Simulation summary

formula, symmetry, system, method, remark, result
baddeleyite-type HfO2, -, "hydrogen–lanthanum defect pair (H_i–La_Hf), net spin 0 μB at charge 0 and 1 μB at charge -1", r2SCAN + one-dimensional multiphonon theory with HSE06 coupling, "one charge is never the lowest (negative U); one charge would lose its carrier to a band; from an extrapolated curve; such values missed their lab check badly, and real capture can be far faster", "direct non-radiative multiphonon capture cross-section for electrons at room temperature, defect initially in charge state 0 5.6e-18 cm²"
beta-Si3N4, #176, "vacancy–germanium defect pair (V_N–Ge_Si), on the N site with 3 Si neighbours at a mean 1.74 Å, net spin 0 μB at charge +1 and 1 μB at charge 0, in a metastable form at charge 0", r2SCAN + one-dimensional multiphonon theory with HSE06 coupling, "other routes probably dominate; such values missed their lab check badly, and real capture can be far faster", "σ_p (direct multiphonon, 300 K, q = 0) 1.5e-23 cm²"
wurtzite ZnO, P63mc, "interstitial N, net spin 2 μB at charge +1 and 1 μB at charge 0", r2SCAN + one-dimensional multiphonon theory with HSE06 coupling, "from an extrapolated curve; other routes probably dominate; such values missed their lab check badly, and real capture can be far faster", "direct non-radiative multiphonon capture cross-section for electrons at room temperature, defect initially in charge state +1 5.8e-20 cm²"
wurtzite GaN, -, "manganese incorporated on the gallium sublattice, net spin 2 μB at charge +2 and 3 μB at charge +1", r2SCAN + one-dimensional multiphonon theory with HSE06 coupling, "such values missed their lab check badly, and real capture can be far faster", "σ_p (direct multiphonon, 300 K, q = +1) 6.6e-17 cm²"